Calculated properties

r²SCAN+rVV10 run on a-HfO2 slab with 6.7 surface OH per nm², reaction [C6H6N]* + Hf(OiPr)4 → OiPr* + [C6H6N]Hf(OiPr)3 (Hf(OiPr)4 = tetraisopropoxohafnium) at a full inhibitor layer of aniline (bound by aniline + OH* → C6H6N* + H2O; 4.2 per nm²), 1.19 nm² cell (remark: not checked against measurements; from a constrained structure, not a true saddle; one patch of a glass that a learned potential made) finished: transition-state level, with the zero of energy at the separated reactants = 0.57 eV